Simulation summary

formula & symmetry & functional & remark & result \\
\hline
FeRuIr$_{2}$ & P4/mmm, No. 123 & r²SCAN & metallic, and in good metals electrons carry most of the heat & bulk over shear modulus 1.62; longitudinal sound speed 5.69 km/s; transverse sound speed 3.31 km/s; mean sound speed 3.68 km/s; Debye temperature 459 K; minimum lattice thermal conductivity 1.2 W/(m K) \\
Li$_{2}$V$_{6}$O$_{13}$ & C2/m, No. 12 & r²SCAN+U & - & interband ε2 (0.5 eV) 1.7; interband ε2 (0.75 eV) 2.7; interband ε2 (1 eV) 4.4; interband ε2 (1.25 eV) 4.3; interband ε2 (1.5 eV) 2.5; interband ε2 (2 eV) 2.2 \\
Li$_{2}$Tl$_{2}$NpTe$_{4}$ & C2/m, No. 12 & r²SCAN+rVV10 & - & distance to the next valence band of its spin 0.04 eV \\
CaFe$_{3}$N$_{3}$ & P2$_{1}$/m, No. 11 & r²SCAN & - & elastic constant (C46) 11.9 GPa \\